polar o-phase (Pca21) Hf0.5Zr0.5O2 (001) film with 6 layers of metal ions and vacuum on both sides, polar axis: c, cation order: alternating Hf/Zr planes, substitution: 2 F for one O, substitutions per face: 1 per 26 Å² cell, face labels: by as-cut polarization / r2SCAN on r2SCAN+rVV10 geometries (remark: not checked against measurements; the film left that phase as it relaxed, and what it became depends on the search; rough, as the bare film leaves this phase) / energy change from the bare film (per O replaced by 2 F, taking up HF and giving off H2O, negative if favorable): -2.703 eV
polar o-phase (Pca21) ZrO2 (001) film with 6 layers of metal ions and vacuum on both sides, polar axis [001], substitutions of 2 F for one O, 2 per side per 27 Å², surfaces named by the polarization before relaxation / HSE06 on r2SCAN+rVV10 geometries (remark: not checked against measurements; the film left that phase as it relaxed, and what it became depends on the search; rough, as the bare film leaves this phase) / energy change from the bare film (per O replaced by 2 F, taking up HF and giving off H2O, negative if favorable): -2.501 eV
substrate-free HfO2 film 6 cation layers thick, cut parallel to the (110) plane of the tetragonal P42/nmc crystal, orientation given for a 3.6 × 3.6 × 5.2 Å bulk cell, each surface with 2 NH in place of 2 O per 26 Å² / r2SCAN+rVV10 (remark: not checked against measurements; it may have no barrier to the lower form; the bare film was held to its symmetry; only metastable) / energy change from the bare film (per O replaced by NH, taking up NH3 and giving off H2O, negative if favorable): 0.975 eV